Computed values

[N12] Ag2ScF5 in Immm, at 1.5 GPa: ⟨ε∞⟩ = 2.863, isotropically averaged refractive index n(λ → ∞) = 1.692
[PBEsol] CsRbK4Te2H2 in No. 139, under uniaxial strain of -1.5% in the [110] direction: ⟨ε∞⟩ = 4.087, isotropically averaged refractive index n(λ → ∞) = 2.022
[PBEsol] Ag4TiS4 in I-42m: ⟨ε∞⟩ = 8.262, isotropically averaged refractive index n(λ → ∞) = 2.874
[PBEsol] Mg2CdHgS2Se2 in Pmm2, +3% biaxial strain in the (010) plane, other dimensions held (remark: doubtful): ⟨ε∞⟩ = 6.402, isotropically averaged refractive index n(λ → ∞) = 2.530
[PBEsol] AgCu2PS4 in Pmn21, +1.6% biaxial strain in the (001) plane (remark: doubtful): ⟨ε∞⟩ = 9.386, isotropically averaged refractive index n(λ → ∞) = 3.064
[PBEsol] MgCdHg2S4 (magnesium cadmium mercury sulfide) in No. 6 (remark: doubtful: two programs disagree under PBEsol): ⟨ε∞⟩ = 7.185, isotropically averaged refractive index n(λ → ∞) = 2.680
[PBEsol] CsPSSe2 in No. 71 (remark: doubtful): ⟨ε∞⟩ = 4.697, isotropically averaged refractive index n(λ → ∞) = 2.167
[PBEsol] La4Se3O4 in No. 38, under biaxial strain of -1.6% in the (010) plane (remark: doubtful: the k-mesh, or the interpolation on it, may be too coarse): ⟨ε∞⟩ = 11.64
[r²SCAN] Al7P4SbAs2 in P1: ⟨ε∞⟩ = 8.119, isotropically averaged refractive index n(λ → ∞) = 2.849
[PBEsol] LiTlO2 (lithium thallium oxide) in No. 156 (remark: doubtful): ⟨ε∞⟩ = 5.042, isotropically averaged refractive index n(λ → ∞) = 2.245
[r²SCAN] LiK2BiF6 (lithium potassium bismuth fluoride) in No. 148: ⟨ε∞⟩ = 2.313, isotropically averaged refractive index n(λ → ∞) = 1.521, birefringence (ne − no) = -0.015
[PBEsol+D3(BJ)] BaHN in No. 107: ⟨ε∞⟩ = 5.094, isotropically averaged refractive index n(λ → ∞) = 2.257, birefringence (ne − no) = -0.134
[r²SCAN] Tl3SCl in No. 12: ⟨ε∞⟩ = 8.178, isotropically averaged refractive index n(λ → ∞) = 2.860
[r2SCAN+D3(BJ)-ATM] La3CuSnSe7 (lanthanum copper tin selenide) in No. 173: ⟨ε∞⟩ = 7.953, isotropically averaged refractive index n(λ → ∞) = 2.820
[PBEsol+U+D3(BJ)-ATM] BeMgZn2Te4 in P-42m: ⟨ε∞⟩ = 7.656, isotropically averaged refractive index n(λ → ∞) = 2.767, birefringence (ne − no) = 0.000
[HLE16] CsBa2TaO5 (cesium barium tantalum oxide) in No. 71: ⟨ε∞⟩ = 3.713, isotropically averaged refractive index n(λ → ∞) = 1.927
[PBEsol] ordered In0.25Ga0.75N in No. 25 (remark: doubtful): ⟨ε∞⟩ = 6.895, isotropically averaged refractive index n(λ → ∞) = 2.626
[PBEsol] Cs2RbKCl2F2 in No. 10: ⟨ε∞⟩ = 2.319, isotropically averaged refractive index n(λ → ∞) = 1.523
[PBEsol] CsSnSbBr6 in No. 149: ⟨ε∞⟩ = 3.801, isotropically averaged refractive index n(λ → ∞) = 1.950
[LDA] RhF3 in R-3c (remark: doubtful): ⟨ε∞⟩ = 8.925, isotropically averaged refractive index n(λ → ∞) = 2.987
[r²SCAN] Be2Si2P3Sb in No. 5 (remark: doubtful): ⟨ε∞⟩ = 9.930, isotropically averaged refractive index n(λ → ∞) = 3.151
[PBEsol] KCdSbBr5Cl in P1: ⟨ε∞⟩ = 3.800, isotropically averaged refractive index n(λ → ∞) = 1.949
[PBEsol] Al3PAsSb in No. 8 (remark: doubtful): ⟨ε∞⟩ = 10.19, orientation-averaged phonon thermal conductivity at 300 K = 27.80 W/m·K, direction-averaged lattice contribution to the thermal conductivity at 300 K with every element isotopically pure = 28.16 W/m·K, isotropically averaged refractive index n(λ → ∞) = 3.192
[r2SCAN+D3(BJ)] CdScAsSe in No. 160: ⟨ε∞⟩ = 7.099, isotropically averaged refractive index n(λ → ∞) = 2.664, birefringence (ne − no) = 0.131
[r2SCAN+D3(BJ)-ATM] LiZnPO4 in I-4, -1% uniaxial strain along [100]: ⟨ε∞⟩ = 2.598, isotropically averaged refractive index n(λ → ∞) = 1.612
[EV93] Ac4Se3SCl4 in P-43m: ⟨ε∞⟩ = 4.529, isotropically averaged refractive index n(λ → ∞) = 2.128, birefringence (ne − no) = 0.000
[BLYP] LiInO2 in I-42d: ⟨ε∞⟩ = 3.901, isotropically averaged refractive index n(λ → ∞) = 1.975, birefringence (ne − no) = 0.045
[r²SCAN] In2ScAsS3 in Cm: ⟨ε∞⟩ = 5.966, isotropically averaged refractive index n(λ → ∞) = 2.442
[PBEsol] Ba4N2HCl in R-3m (remark: doubtful): ⟨ε∞⟩ = 6.066, isotropically averaged refractive index n(λ → ∞) = 2.463
[r²SCAN] Cs2SF4Cl2 in No. 87: ⟨ε∞⟩ = 2.434, isotropically averaged refractive index n(λ → ∞) = 1.560, birefringence (ne − no) = 0.209
[LDA] Cs3Rb3H3BrCl2 in No. 8: ⟨ε∞⟩ = 2.750, isotropically averaged refractive index n(λ → ∞) = 1.658
[PBEsol] BaGa2Se2Te2 in Cccm (remark: doubtful): ⟨ε∞⟩ = 7.717, isotropically averaged refractive index n(λ → ∞) = 2.778